Computed values

Calculations on the reaction MoO2Cl2 → MoO2Cl* + Cl* on hydroxylated wurtzite ZnO(0001), with 5.6 bridging OH per nm² (1.08 nm² cell) with rev-vdW-DF2//r2SCAN+rVV10 (remark: r2SCAN+rVV10 missed its lab check on barriers; a higher saddle may lie on the way; a lower path may exist; other bonds change too; the polar slab has an unscreened field) yield a transition-state level, with the zero of energy at the separated reactants of -2.95 eV.
With ωB97M-V//ωB97X-D3(BJ), we obtain for ion-pair production in the gas phase (e + Al(NH2)3 → Al(NH2)2⁺ + NH2⁻ + e) (remark: not checked against measurements) a thermochemical reaction threshold ΔE(0 K) of 10.50 eV.
Calculations on cyclo[CH(SiI3)CHCHCHCH] adsorbed on δ-phase Ni2Si(100) with Ni termination (axes b < a < c) with optB88-vdW//rev-vdW-DF2 (remark: the same calculation in rev-vdW-DF2 missed its lab check) yield an adsorbate binding energy (negative = attractive) of -2.63 eV and a formation energy w.r.t. HI(g) + SiH4(g) + CH4(g) + H2(g) of 1.09 eV.
Calculations on CH2C(O)CHC(CH)O on Rh(111) with rev-vdW-DF2 yield a nearest surface Rh distance from adsorbate C of 2.05 Å, a nearest surface Rh distance from adsorbate O of 2.04 Å, a longest intra-adsorbate C-C bond length of 1.52 Å and a maximum C–O bond distance in the adsorbate of 1.32 Å.
Calculations on Mo substituting for Ta (MoTa) in tantalum mononitride (No. 187) with RPBE on r2SCAN geometries (remark: not checked against measurements) yield a Mo impurity formation energy, referenced to bulk Mo and bulk Ta of 1.38 eV.
Calculations on a Zn atom (neighbours O at 1.86 and 1.97 Å; H at 1.57 Å; nearest metal Ga at 2.99 Å; 1.57 Å from the defect) at an O vacancy holding one H (charge -1; as H on metal; the missing O was bonded to 1 In and 2 Zn; nearest metals In at 1.7 Å, Zn at 1.8 Å, Zn at 1.9 Å, Zn at 2.5 Å and Zn at 3.2 Å) in a-InGaZnO4 at a low density of 5.24 g/cm³ with HSE06 ΔSCF on r2SCAN geometries (remark: not checked against measurements; a learned potential made the glass; metals trap two of the electrons, and in HSE06 such forms are almost never as stable as charge +1; without the cell's charged background, about 0.2 eV higher per unit of positive charge) yield a ΔBE(Zn 2p) relative to the Zn mean in the defect-free film of 0.55 eV.
Calculations on an adlayer of atomic H on Al/Cu-terminated θ-CuAl2(101) (1.41 nm² cell) with harmonic free energies on RPBE//rev-vdW-DF2 (remark: not checked against measurements; rough, and ignores reactions) yield an equilibrium adlayer density at 200 °C in 10 Pa H2 of 0.0 per nm², an equilibrium adlayer density at 300 °C in 10 Pa H2 of 0.0 per nm² and an equilibrium adlayer density at 400 °C in 10 Pa H2 of 0.0 per nm².
With harmonic transition-state theory on RPBE//rev-vdW-DF2, we obtain for the dissociation of adsorbed CH3CH2OH into adsorbed CH3CHOH and H on F-precovered Ir(111) (11.6 F atoms per nm²) (simulation cell of 1.03 nm² in the surface plane) (remark: any barrier to entering the layer is left out) a log10(reaction probability per collision from the gas) at 300 °C, site blocking by the layer ignored of -3.3.
With r2SCAN ΔSCF on HSE06 geometries, we obtain for an Al atom (bonded to 3 O at 1.73 to 1.87 Å and 1 Al at 2.58 Å; 1.2 Å from the defect's centre; 3.8 Å into the amorphous Al2O3 from the interface) at an O vacancy (charge 0; 4.4 Å into the amorphous Al2O3 from the interface) in a stack of bilayer of a-Al2O3 on top of a-SiO2 (remark: atoms' shifts narrowly missed their lab check; one small model of the interface; includes a wider rearrangement of the stack; atoms move off their sites; the frozen core made Al's shifts 12% off in test molecules) an Al 2p chemical shift relative to the same atom in the absence of the defect of -0.39 eV.
With RPBE on rescaled r2SCAN geometries, we obtain for a freestanding 2.9-nm-thick (110)-oriented thin film of molybdenum (No. 229) (13 atomic layers thick, top surface covered by an ordered hydrogen overlayer at 7.1 atoms nm⁻²) a density of states at the Fermi energy per conductor atom of 0.712 states/(eV atom).
Calculations on I atom transfer from adsorbed SiBrI2 to the Si-terminated Mo3Si(110) surface, leaving SiBrI* with harmonic transition-state theory on optB88-vdW//rev-vdW-DF2 (remark: the same calculation in rev-vdW-DF2 missed its lab check on barriers) yield a log10 of the rate constant of the forward reaction in s⁻¹ at 200 °C of 10.7, a log10 of the rate constant of the forward reaction in s⁻¹ at 300 °C of 11.1, a log10 of the rate constant of the forward reaction in s⁻¹ at 400 °C of 11.3 and a common logarithm of the rate constant of the back reaction in s⁻¹ per site, at 300 °C and unit coverages of 11.6.
With LAK ΔSCF on r2SCAN geometries, we obtain for an In atom (with a share of the trapped electrons; neighbours O at 2.08, 2.18, 2.33 and 2.57 Å; nearest metal Zn at 2.82 Å; 3.64 Å from the defect) at interstitial H (charge -1; as a hydroxyl; nearest metals Zn at 2.4 Å, Zn at 2.4 Å, Zn at 2.5 Å, In at 2.7 Å and In at 3.0 Å) in amorphous ternary oxide containing indium and zinc in a mole ratio of 1 to 1 (remark: not checked against measurements; a learned potential made the glass; it may ionize in a larger cell; metals trap two of the electrons, and in HSE06 such forms are almost never as stable as charge +1; without the cell's charged background, about 0.2 eV higher per unit of positive charge) a ΔBE(In 3d) relative to the In mean in the defect-free film of -0.58 eV.